First-principles data

We ran r2SCAN on a (11-20) slab of KHgAs in #194 (9.0 Å thick film) and found that its ionization energy is 3.98 eV.
We ran LDA on a (001) slab of MnMoO4 in #13 (4.7 Å thick film) (remark: not the ground state) and found that its total magnetic moment per atom is 0.66 μB/atom.
We ran PBE+D3(BJ) on a 2D sheet of CuSe in #129 (1L nanosheet) and found that its formation energy from the elements is 0.12 eV per atom.
We ran PBE on F substituting for O (3-fold site) in NaBiTi2O6 in C2/m (1 in 18) and found that its unit-cell edge length a is 10.99 angstrom, its lattice constant b is 5.433 angstrom, its length of lattice vector c is 5.772 angstrom, its ⟨d⟩ from the doped site to its 2 NNs is 2.096 angstrom and its ΔV_atom/V_atom is 2.854 %.
When a 2D sheet of PdTa2N3Br3 in #8 (1L nanosheet) is calculated with PBE+D3(BJ) (remark: doubtful), the EA is 5.20 eV.
We ran MACE-MPA-0 (machine-learned potential) on the (110) surface of NiCu2 in C2/m (4.9 Å film) and found that its E_surf is 1.72 J m-2.
When a (11-20) slab of Si2GeSn in #160 (H-terminated 6.1 Å slab) is calculated with PBE, the calculated E_g (direct) is 1.609 eV.
When a slab cut parallel to the (010) plane of ScInN2 (film thickness ~9 Å) is calculated with HSE06, the calculated E_gap is 2.41 eV.
When SrCu2Ga in #166 is calculated with revPBE+D3(BJ), the DOS within ~0.2 eV of E_F is 0.465 states/eV per atom and the average electron speed at the Fermi level is 6.437 10⁵ m/s.
When fcc Ca is calculated with SevenNet-l3i5 (machine-learned potential), the bulk elastic modulus is 15 GPa. Measurements on Ca (Fm-3m) find a bulk modulus of 17.4 GPa (isothermal, piston-cylinder compression).
When TaSi3C4 in #156 is calculated with PBE, the atomic volume is 11.5 Å^3/atom.
When Ti2V2GeSi7 in #5 is calculated with PBE, the unit-cell edge length a is 8.496 angstrom, the lattice constant b is 8.184 angstrom, the length of lattice vector c is 4.726 angstrom and the lattice angle β of the conventional cell is 90.02 deg.
When a neutral O vacancy (V_O) in MnO in #166 (oxygen-rich, 28 atoms/cell) is calculated with PBE, the energy of formation is 4.06 eV.
We ran LDA on a (001) slab of Al2Cu in #10 (13.2 Å thick film) (remark: doubtful: it includes the strain energy of another functional's geometry) and found that its E_surf is 1.15 J m-2.
We ran PET-OMat-S (machine-learned potential) on the (110) surface of Fe2CoNi in P4/mmm (6.2 Å film) and found that its E_surf is 2.06 J m-2.
We ran HSE06 on a (11-20) slab of YScInN3 in #156 (10.1 Å thick film) and found that its EA is 2.28 eV.